[r2SCAN meta-GGA] NiAs-type ScTe(202̄1) surface: surface energy γ = 0.7 J m⁻²